## bare (0001) surface of α-Al2O3, Se atom (bonded to 2 H, and to Al of the surface) of intact adsorbed H2Se, coverage 0.73 per nm²
PBEsol ΔSCF on r2SCAN+rVV10 geometries results
remark: its lab check passed, but had no case like this; its calibration, in a metal, may not carry over; at best metastable, as a reacted form is lower
core-level Se 3d5/2 binding energy (from the vacuum level of the adsorbate-free surface, calibrated to one measured line): 61.72 eV